First-principles data

[DFT-PBEsol] SrRuGa, (101)-oriented slab, ~8 Å thick, indexed on the ordered crystal's axes, outermost Ga replaced by Sn: work function = 4.00 eV
[r2SCAN+D3(BJ)-ATM] Ta2Pt3S2Se8 (C2/m, #12), nanosheet, 1L (remark: doubtful: it includes the strain energy of another functional's geometry): formation energy = -0.55 eV per atom